crystal	space group	case	theory	E_vac − E_VBM [eV]
Zr2Ni2InSb	I-42d	(101) surface, ending in half a plane of Ni over ZrSb, from the bulk band edges	r2SCAN	4.27
(001)-oriented tetragonal hafnia surface	-	outermost layer O, subsurface Hf, from the bulk band edges	r2SCAN	8.31
(100)-oriented LuTiO3 perovskite surface	-	outermost layer 2 O, subsurface Lu, from the bulk band edges	HSE06	3.87
MgInGaTe4	I-4	(001) surface, ending in half a plane of In over 2 Te, from the bulk band edges	r²SCAN+rVV10	5.26
(211)-oriented yttrium hafnate pyrochlore surface	-	outermost layer a half-occupied layer of YHfO, subsurface O, from the bulk band edges	r2SCAN	5.16
(011)-oriented CuGaTeS surface	I212121	outermost layer S, subsurface Ga, from the bulk band edges	HSE06	5.67
smirnite (Bi2O2(TeO3))	-	(100) surface plane, outermost layer 2 O, subsurface Bi, from the bulk band edges	HSE06	6.00
(02-21)-oriented Ba3SrIrO6 surface	R-3c	outermost layer O (out of BaSrO2), subsurface Ba, Ir, Ba, O, O, BaSrO2 and O, from the bulk band edges	r2SCAN	1.82
(001)-oriented La3BO3N2 surface	Pnma	outermost layer La, subsurface O, from the bulk band edges	HSE06	3.35
Nb(S2)(P2S6)	Cmce	(001) surface plane, outermost layer S, subsurface 2 S, from the bulk band edges	r²SCAN+rVV10	5.61
(001)-oriented α-manganese(II) sulfate surface	-	outermost layer a half-occupied layer of Mn, subsurface O, from the bulk band edges	r²SCAN+U	5.89
MnSiO3	Pbcn	(110) surface, ending in O over Mn, from the bulk band edges	HSE06	6.91